Computed values

formula	system	functional	remark	Ru 3d5/2 binding energy (referenced to the Fermi level, calibrated to one measured line) [eV]	Ru 3d5/2 binding energy shift relative to the substrate peak [eV]	Ru 3d5/2 BE shift from the substrate line (initial-state part only) [eV]	final-state contribution to the Ru 3d5/2 core-level shift relative to the substrate peak [eV]
0.25 ML O(hcp)/Ru(0001)-(2×2)	surface Ru atom (bonded to O and 9 Ru, and to 2 C of the adsorbate; 0.9 Å below the adsorbate-free surface's top heavy atom; one of 2 alike) beside the adsorbed product of the step Ru(EtCp)2 → Ru(EtCp)* + EtCp*, surface coverage 0.99 nm⁻²	r2SCAN ΔSCF on r2SCAN+rVV10 geometries	its lab check passed, but had no case like this; the product may have lower forms	280.09	0.10	0.07	0.03